First-principles data

Q: What does LAK on r2SCAN geometries give for an O atom (bonded to 1 In, 1 Ga and 1 Zn; 3.30 Å from the defect) at an O vacancy (charge +2; the missing O was bonded to 1 In, 1 Ga and 1 Zn; nearest metals Zn at 2.5 Å, In at 2.8 Å, Ga at 2.9 Å, Ga at 3.2 Å and Zn at 3.3 Å) in amorphous In-Ga-Zn-O (In:Ga:Zn = 1:2:1) (remark: such values missed their lab check; a learned potential made the glass)?
A: The quadrupole coupling C_Q of ¹⁷O is 4.63 MHz.

Task: estimate the LAK on r2SCAN geometries result for an O atom (bonded to 1 In and 2 Ga; 2.99 Å from the defect) at an O vacancy holding one H (charge -1; as H on metal; the missing O was bonded to 1 In and 2 Ga; nearest metals Ga at 1.5 Å, In at 1.6 Å, Ga at 2.3 Å, Ga at 3.3 Å and In at 3.4 Å) in a-In-Ga-O (cation ratio In:Ga = 1:2) (remark: such values missed their lab check; a learned potential made the glass; metals trap two of the electrons, and in HSE06 such forms are almost never as stable as charge +1).
Answer: quadrupole coupling C_Q of ¹⁷O -4.26 MHz